Calculated properties

- Si–Si oxidation reaction between the HO2⁻ anion and the SiH2F–SiH3 molecular cluster model of silicon in water, 1 M etchant, +3 explicit H2O, multi-step oxidation: DLPNO-CCSD(T)/CBS//B3LYP-D4 plus ωB97M-V/SMD solvation (remark: this method missed its lab check) relative Gibbs energy of the pre-reactive complex (25 °C, separated reactants as zero) 32.0 kJ mol⁻¹, ΔG for forming the first intermediate, an adduct, from the separate reactants at 25 °C 16.4 kJ mol⁻¹, Gibbs energy of the second transition state relative to the separated reactants (Si-O forms and Si-O breaks, 25 °C) 20.5 kJ/mol, Gibbs free energy of the second intermediate (adduct) relative to the separated reactants at 25 °C -28.2 kJ mol⁻¹, Gibbs energy of the third transition state relative to the separated reactants (Si-O forms, Si-Si breaks and O-O breaks, 25 °C) -9.2 kJ/mol, ΔG of the product complex vs. separated reactants (25 °C) -567.7 kJ mol⁻¹
- surface-hydroxylated hexagonal La2O3(0001) with a rearranged, OH-bearing structure, after replacement of 2.5 × 10¹⁴ OH/cm² with Cl, reaction OH(surface) + 1/2 Cl2(g) → Cl(surface) + 1/2 O2(g) + 1/2 H2(g), 1.20 nm² supercell: HSE06//r2SCAN+rVV10 (remark: not checked against measurements) mean energy of reaction for building up this coverage from zero 0.56 eV
- O vacancy with added H near the interface of amorphous Al2O3 on β-Ga2O3(-201), 1.1 Å into the β-Ga2O3 from interface 1: HSE (remark: one site in one model; not checked against measurements) binding energy (positive if bound) relative to interstitial H 4.3 Å into the β-Ga2O3 (Fermi level at the CBM of β-Ga2O3) 0.22 eV
- GaN, As(Ga) center, spin-polarized, total moment 0 μB at charge state +2 and 1 μB at charge state +1: r²SCAN (remark: one charge is never the lowest (negative U); this method missed its lab check) (2+/+) level relative to the valence band maximum 2.26 eV, (2+/+) level's depth below the conduction band minimum 0.10 eV
- amorphous 2:1:1 indium-gallium-zinc oxide, O atom (bonded to 3 In and 1 Ga; to 2 In and 1 Ga without the defect; 2.56 Å from the defect) at an O vacancy (charge +2; the missing O was bonded to 1 In and 2 Ga; nearest metals In at 2.0 Å, Ga at 2.6 Å, Ga at 2.7 Å, Zn at 3.1 Å and Zn at 3.3 Å): HSE06 on r2SCAN geometries (remark: such values missed their lab check; a learned potential made the glass) NQCC C_Q for ¹⁷O 2.88 MHz
- Nb3Si [No. 82], r2SCAN lattice parameters and atomic positions: r2SCAN+SOC + Boltzmann transport with a constant mean free path (remark: not checked against measurements) transverse Lorentz-force magnetoresistance Δρ/ρ (mean over three axes, B × MFP = 100 T nm) 4.1 %, transverse Lorentz-force magnetoresistance Δρ/ρ (mean over three axes, B × MFP = 1000 T nm) 86 %, longitudinal orbital MR (three-axis average, field × mean free path = 100 T nm) 1.6 %, longitudinal orbital MR (three-axis average, field × mean free path = 1000 T nm) 26 %
- CsCl-type RuAl Σ3 (111)[1-10] symmetric tilt boundary with Cl replacing Ru, areal solute density 1.62 atoms/nm²: r²SCAN min. Cl-Ru interatomic distance, d_min 2.27 Å, min. Cl-Al interatomic distance, d_min 2.34 Å, QTAIM (Bader) atomic charge of the Cl solute -0.95 e, solute-induced expansion normal to the boundary (relative to the clean boundary) 0.07 Å
- gas-phase dissociation AlCl(NMe3) → AlCl + NMe3: PBE0-D3(BJ)//ωB97X-D3(BJ) (remark: not checked against measurements) bond dissociation energy at 0 K 0.66 eV